LDA gives Ga₃NAsSb (Imm2, No. 44) (remark: doubtful: it includes the strain energy of another functional's geometry) an energy of formation of -0.08 eV/atom.
LDA gives a (010) slab of ordered In₀.₄Ga₀.₂Al₀.₄As (Imm2, No. 44) (8.3 Å thick) (remark: doubtful: it includes the strain energy of another functional's geometry) a surface energy of 0.78 J/m2.
HISS predicts that the (101) surface of Mg2Au2Ag (P4/mbm) (11.9 Å film) has a work function of 3.72 eV.
rev-vdW-DF2 predicts that NbV3S12 (P1) has a mean distance from V to its 8 nearest neighbours of 2.471 Å.
PET-OMAD-S (machine-learned potential) gives In2Ga6AsPSb6 (Imm2) a volume of 28.0 Å³/atom.
PBEsol predicts that Li_Ge in A15 V₃Ge (1-in-8 replacement) has a substitution energy of 3.69 eV.
r2SCAN predicts that the (11-20) surface of Cu2AsCl (P3m1) (8.3 Å film) has a surface energy of 0.16 J/m2.
HISS predicts that intermetallic Ta₈Ru (I4/mmm, No. 139) has a density of states within about 0.2 eV of the Fermi level of 0.668 states/eV per atom.
PBEsol gives a slab model of the (110) surface of intermetallic Pd₅Sn (≈9-Å-thick layer, film plane {111} in the underlying cubic frame) a lattice constant a of 4.733 Å, a lattice constant b of 8.550 Å, a mean distance to the nearest neighbour of 2.734 Å and a height between the outermost atoms of 6.810 Å.
r²SCAN+SOC gives In_Mg in intermetallic MgMoRh₂ (P4/mmm, No. 123) (1-in-8 replacement) (remark: doubtful: it includes the strain energy of another functional's geometry) a substitution energy of -0.28 eV.
r2SCAN predicts that Ge_Pt in L12 Pt₃Mn (Pm3̄m, No. 221) (1-in-24 replacement) has a substitution energy of -0.44 eV.
HISS+SOC gives rubidium silver telluride (RbAg₃Te₂) (C2/m, No. 12) a calculated smallest direct gap of 1.091 eV.